compound & space group & case & method & remark & surface formation energy [J/m²] \\
\hline
tetragonal Be$_{2}$CaN$_{2}$ & I4/mcm & (100) surface plane, 8.3-Å-thick slab & PET-OMat-S+D3(BJ) (machine-learned potential) & - & 2.9 \\
rhombohedral CCrNZr & R3m & (11$\bar{2}$0) surface plane, 4.7-Å-thick slab & LDA & not the ground state; doubtful: it includes the strain energy of another functional's geometry & 2.9 \\
tetragonal NbSbZr & I4/mmm & (001) surface plane, 7.4-Å-thick slab & PET-OMAD-S (machine-learned potential) & - & 0.9 \\
orthorhombic N$_{3}$WY & Ama2 & (010) surface plane, 7.2-Å-thick slab & PET-OMat-S+D3(BJ) (machine-learned potential) & - & 1.3 \\